Simulation summary

compound; symmetry; case; theory; remark; formation energy [eV]
hexagonal Al2Ti; P63/mmc; neutral Al vacancy (site 2 of 2), Ti-rich environment, 36 atoms per supercell; hybrid DFT (HSE06); doubtful: it includes the strain energy of another functional's geometry; 0.6
orthorhombic Pb7S5SeTe; Imm2; neutral S vacancy (site 3 of 5), 28-atom cell, chemical potentials of the pure elements; DFT (r2SCAN); -; 2.3
orthorhombic Ni4Pd2FeMn; Pmm2; neutral Pd-on-Fe antisite defect, 32-atom cell, chemical potentials of the pure elements; MACE-MPA-0 (machine-learned potential); -; 0.4
monoclinic NbZrNO3; P21; neutral O vacancy (next to 2 Nb and 1 Zr), 24-atom cell, chemical potentials of the pure elements; r²SCAN+D3(BJ); doubtful: it includes the strain energy of another functional's geometry; 5.9
La3Ti4O12; Amm2; neutral H interstitial, 38-atom cell, from the pure elements; MACE-MPA-0 (machine-learned potential); -; 0.5
LaCu2Zn2; I4/mmm; neutral Cu interstitial, 25-atom cell, from the pure elements; hybrid DFT (HSE06); doubtful: it includes the strain energy of another functional's geometry; 0.9
Ga6Al2P3As5; Pm; neutral Ga-on-Al antisite (site 1 of 2), 32-atom cell, from the pure elements; DFT (r2SCAN); -; 0.4
monoclinic MnScLi2S4; P2/m; neutral Cu interstitial, 32-atom cell, chemical potentials of the pure elements; PET-OMat-S (machine-learned potential); -; 0.4